Crystal  Symmetry  Case  Functional  Remark  Result
3C-SiC  F-43m  Mn on Si's site, in its lowest form at each charge  DD-r²SCAN  not checked against measurements  algebraically smallest eigenvalue of P_ij, the elastic dipole tensor, in the -1 charge state with E_F at the valence-band edge (positive if the crystal expands) 2.7 eV; intermediate principal double-force moment of the defect (elastic dipole, positive = expansive), charge -1, Fermi level at the top of the valence band 10.0 eV; largest principal value of the elastic dipole tensor in charge state -1 with the Fermi level at the VBM (positive for lattice expansion) 10.0 eV
monoclinic HfO2  P21/c  F-on-O substitution adjacent to N at an interstitial site, most stable configuration of each charge state  DD-r²SCAN  not checked against measurements  lowest eigenvalue of the elastic dipole tensor in charge state 0 (positive for lattice expansion) 2.6 eV; second-largest principal component of the elastic dipole tensor for charge state 0 (positive if the defect expands the lattice) 8.8 eV; maximum eigenvalue of the elastic dipole tensor P_ij for q = 0 (positive = expansive) 11.4 eV